Rb3NiO2(TeO3) (P-1, #2)
functional: r2SCAN meta-GGA
density: 3.97 g/cm³
energy above competing phases: 48 meV/atom
cohesive energy: 3.78 eV/atom

LiCrTe2 (P-3m1, #164)
functional: r2SCAN meta-GGA
density: 5.54 g/cm³
energy above competing phases: -17 meV/atom
cohesive energy: 3.15 eV/atom

RaCa2Bi2 (P-3m1, #164)
functional: r2SCAN+rVV10
density: 5.77 g/cm³
energy above competing phases: -28 meV/atom
cohesive energy: 3.33 eV/atom

K2MnCl4 (I4/mmm, #139)
functional: r2SCAN+U
density: 2.32 g/cm³
energy above competing phases: 13 meV/atom

Sr2CrRuO6 (R-3, #148)
functional: r2SCAN+U
density: 5.99 g/cm³
energy above competing phases: -60 meV/atom

K2LiCoF6 (Fm-3m, #225)
functional: r2SCAN+U
density: 3.42 g/cm³
energy above competing phases: -21 meV/atom

NbSiBr8 (P-1), no spin
functional: r2SCAN+rVV10
density: 3.70 g/cm³
cohesive energy: 3.29 eV/atom

CoZr2S4 (Cm, #8)
functional: r2SCAN meta-GGA
density: 4.51 g/cm³
energy above competing phases: 43 meV/atom
cohesive energy: 5.48 eV/atom